DFT results

Hf4Fe5Al (space group #123) / DFT (r2SCAN) / atomic volume 15.0 Å³/atom
Ru4PtGa5 (space group #123) / DFT (r2SCAN) / atomic volume 13.7 Å³/atom
Ni3Ru2Pt4 (space group C2/m) / DFT (r2SCAN) / atomic volume 13.5 Å³/atom
TlBe2NpCl8 (space group #148) / r2SCAN+rVV10 / atomic volume 24.4 Å³/atom
VMnPtGa (space group #216) / DFT (r2SCAN) / atomic volume 14.4 Å³/atom
scheelite-type RbRuO4 / DFT (r2SCAN) / atomic volume 18.7 Å³/atom
NaLi3CoTeO6 (space group #5) / r2SCAN+U / atomic volume 9.9 Å³/atom
Ba2Au2HgH6 (space group C2/m) / DFT (r2SCAN) / atomic volume 17.9 Å³/atom